Simulation summary

the formation of Co(SiCl₃)Cl from CoCl₂ and SiCl₂ via gas-phase insertion was studied in ωB97X-D3(BJ) (remark: a ground state's spin is unsure), where its cobalt–chlorine distance across the broken bond in the product equals 3.68 angstrom, its MBO(Co···Cl) for the cleaved bond in the product equals 0.03, its length of the newly formed Co–Si bond in the product equals 2.38 angstrom, its Mayer bond index for the Co-Si bond formed in the product equals 0.93, its length of the newly formed Si–Cl bond in the product equals 2.05 angstrom and its Mayer bond index for the Si-Cl bond formed in the product equals 1.18.